K2Te (space group Fm-3m), on the r2SCAN+rVV10 structure by G0W0 from r2SCAN, plus r2SCAN's shift by spin-orbit coupling => computed energy band gap 3.83 eV
spherocobaltite (cobalt carbonate) by B3LYP => shear modulus (isotropic average) 56.4 GPa, tensile modulus (isotropic) 147 GPa, isotropic Poisson ratio ν 0.299, C11 243 GPa, C12 105 GPa, C13 71.9 GPa
orthorhombic caesium sulfate (Cs2SO4) (space group Pnma) by optB88-vdW => formation energy per atom -2.03 eV/atom; vs measured: formation enthalpy = -1419 kJ/mol (orthorhombic H1_6, 298 K)
α-sodium thiophosphate by r2SCAN0 (remark: the highest of several in any direction) => longitudinal-optical (LO) phonon frequency at the Brillouin zone center 590 cm^-1